First-principles data

DFT-r2SCAN run on amorphous InGaZnO4 of low density (5.24 g/cm³), Ga atom (with a share of the trapped electrons; neighbours O at 1.85, 1.85 and 1.87 Å; nearest metal Zn at 2.55 Å; 1.63 Å from the defect) at an O vacancy (charge 0; the missing O was bonded to 1 Ga and 2 Zn; nearest metals Zn at 1.4 Å, Zn at 1.6 Å, Ga at 1.6 Å, Zn at 3.5 Å and Ga at 3.6 Å) (remark: not checked against measurements; a learned potential made the glass; with the core hole its sign may differ) finished: initial-state Ga 1s binding-energy shift (relative to its element's mean in the defect-free film) = -0.16 eV, initial-state Ga 1s binding-energy shift (relative to the same atom without the defect) = 0.58 eV